Crystal & Case & Method & Result \\
\hline
(Gd, F)-codoped HfO$_{2}$ in the antipolar Pbca structure (12.5% cation and 6.25% anion substitution, respectively) & stress-free, Hf$_{28}$Gd$_{4}$O$_{60}$F$_{4}$ SQS supercell, one configuration & r2SCAN+rVV10 & mean Bader net atomic charge on gadolinium 2.22 e; mean Bader net atomic charge on hafnium 2.73 e; mean Bader net atomic charge on oxygen -1.37 e; mean Bader net atomic charge on fluorine -0.82 e \\
antipolar orthorhombic Pbca Hf$_{0.5}$Zr$_{0.5}$O$_{2}$ with a gadolinium cation fraction of 12.5% and a compensating oxygen-vacancy concentration of 3.12% of O sites & polar-phase (111) in-plane lattice, ε$_{∥}$ = -2%, this phase in its lowest-energy epitaxial orientation, single quasirandom Hf$_{14}$Zr$_{14}$Gd$_{4}$O$_{62}$ supercell & r2SCAN+rVV10 & mean Bader net atomic charge on gadolinium 2.21 e; mean Bader net atomic charge on hafnium 2.72 e; mean Bader net atomic charge on zirconium 2.68 e; mean Bader net atomic charge on oxygen -1.36 e \\